First-principles data

Crystal & Symmetry & System & Theory & Computed bandgap [eV] & expt. \\
\hline
ScRh4Ga3 & R-3m & (10-10) surface, 6.2 Å film & r2SCAN+SOC & 0.00 & - \\
Co$_{4}$Ta$_{2}$HfGe$_{2}$Si$_{2}$ & Immm, orthorhombic & - & N12 & 0.00 & - \\
ordered MgSe$_{0.5}$Te$_{0.5}$ & P4/mmm, tetragonal & - & HSEsol & 1.38 & - \\
(110) α-CV$_{2}$ surface & - & 3.5 Å film & HSE & 0.00 & bulk VC0.5 (alloy, orthorhombic, Pbcn): band gap 0 eV (a metal, no gap) \\
(110) TlLiSe$_{2}$ surface & I$\bar{4}$2d, tetragonal & 10.5 Å film & GGA-PBEsol & 1.18 & - \\
Mn$_{3}$VTe$_{8}$ & R$\bar{3}$m, rhombohedral & nanosheet, 2 layers & HISS & 0.00 & - \\
USb & Pm-3m & (110) surface, 10.4 Å film & LDA & 0.00 & bulk USb (NaCl type, Fm-3m): band gap 0 eV (metallic, no gap) \\
Y2Ge3N4O3 & P-421m & (100) surface, 3.9 Å film & r2SCAN+D3(BJ) & 2.08 & - \\
CaPt2Ga2 & I4/mmm & - & LDA & 0.00 & - \\
(001) GaCo$_{4}$Se$_{8}$ surface & F$\bar{4}$3m, cubic & 15.0 Å film & HSE & 0.00 & - \\
(100) Cu$_{4}$Pt$_{5}$ surface & I4/mmm, tetragonal & 4.0 Å film & r²SCAN & 0.00 & - \\
Zn$_{2}$RuHf$_{3}$ & - & film with its surfaces parallel to the (110) planes, about 9 Å thick, with Mn for the outermost Ru & HSE & 0.00 & - \\
(110) InPdPtY surface & F$\bar{4}$3m, cubic & 11.8 Å film & r²SCAN & 0.00 & - \\
(001) BaH$_{4}$O$_{2}$Br$_{2}$ surface & C2/c, monoclinic & 11.4 Å film & HSE & 5.58 & - \\
ordered Sn$_{0.4}$Ge$_{0.6}$S$_{0.2}$Te$_{0.1}$Se$_{0.7}$ & Pm, monoclinic & - & HSE & 0.17 & - \\
Au$_{5}$Ni & - & film with its surfaces parallel to the (100) planes, about 13 Å thick ({100} on the underlying tetragonal axes), with Zn for the outermost Au & MGGAC & 0.00 & - \\
Pt$_{4}$NiPd$_{4}$ & I4/mmm, tetragonal & - & HSE & 0.00 & - \\
(11$\bar{2}$0) TlY$_{2}$CsSe$_{4}$ surface & P$\bar{6}$m2, hexagonal & 6.2 Å film & optPBE-vdW & 1.50 & - \\
(11$\bar{2}$0) In$_{3}$Te surface & R$\bar{3}$m, rhombohedral & 4.1 Å film & r²SCAN & 0.00 & - \\
TiV2 & I4/mmm & (110) surface, 6.4 Å film & HSEsol & 0.00 & - \\
Bi$_{2}$Te$_{3}$ & Cm, monoclinic & - & optB86b-vdW & 0.22 & Bi2Te3 (tellurobismuthite, R-3m): band gap 0.15 eV \\
Cu$_{3}$Ti$_{2}$Ta$_{2}$ & P3m1, trigonal & - & HSEsol & 0.00 & - \\
Li$_{3}$PSe$_{4}$ & I$\bar{4}$2m, tetragonal & - & HSE & 3.02 & - \\
Cu$_{2}$LuLaO$_{6}$ & R32, rhombohedral & - & HSE & 0.00 & - \\